Calculated properties

[r²SCAN] YSc2RhIn3Ge2 (space group Amm2): product of resistivity and electron mean free path along the least favourable axis = 35.8 ×10⁻¹⁶ Ω m²
[r²SCAN] Pd4AuTe (space group Cmmm): product of resistivity and electron mean free path along the least favourable axis = 14.5 ×10⁻¹⁶ Ω m²
[r²SCAN] La2CuZnAs2O2 (space group P-4m2): product of resistivity and electron mean free path along the least favourable axis = 146 ×10⁻¹⁶ Ω m²
[r²SCAN] ScAu2Ga (space group P63/mmc): product of resistivity and electron mean free path along the least favourable axis = 18.5 ×10⁻¹⁶ Ω m²
[r²SCAN] PuMn2 (space group R-3m): product of resistivity and electron mean free path along the least favourable axis = 22.0 ×10⁻¹⁶ Ω m², spin polarisation of the current = -13 %
[r²SCAN] Mn2Ni3As (space group R-3m): product of resistivity and electron mean free path along the least favourable axis = 22.3 ×10⁻¹⁶ Ω m², spin polarisation of the current = -3 %
[r²SCAN] SrNi2As2 (space group P4/nmm): product of resistivity and electron mean free path along the least favourable axis = 33.7 ×10⁻¹⁶ Ω m²
[r²SCAN] Sr3Rh2Cu (space group R-3c): product of resistivity and electron mean free path along the least favourable axis = 69.0 ×10⁻¹⁶ Ω m²
[r²SCAN] In2Ga3Sn (space group C2/c): product of resistivity and electron mean free path along the least favourable axis = 11.0 ×10⁻¹⁶ Ω m²
[r²SCAN] CaCu5-type YbNi5: product of resistivity and electron mean free path along the least favourable axis = 10.6 ×10⁻¹⁶ Ω m², spin polarisation of the current = 38 %
[r²SCAN] SrMg2Si2 (space group P21/m): product of resistivity and electron mean free path along the least favourable axis = 366 ×10⁻¹⁶ Ω m²
[r²SCAN] β-MoB2 (space group R-3m): product of resistivity and electron mean free path along the least favourable axis = 10.4 ×10⁻¹⁶ Ω m²